Calculated properties

crystal	space group	case	theory	remark	E_f [eV]
CsLaSTe	R3m	neutral V_Te center, pure-element reservoirs, 28-atom supercell	vdW-DF-C09	doubtful: it includes the strain energy of another functional's geometry	4.32